Simulation summary

When GaEt3 adsorbed on bare NiAl(110) (coverage 1.08 × 10¹⁴ cm⁻², molecular state) is calculated with r2SCAN+rVV10 (remark: at best metastable, as a reacted form is lower in r2SCAN+rVV10), the shortest bond length between an Ga atom of the adsorbate and an Al atom of the surface is 2.71 Å, the shortest bond length between an Ga atom of the adsorbate and an Ni atom of the surface is 2.49 Å and the largest Ga-C bond length change upon adsorption is 0.148 Å.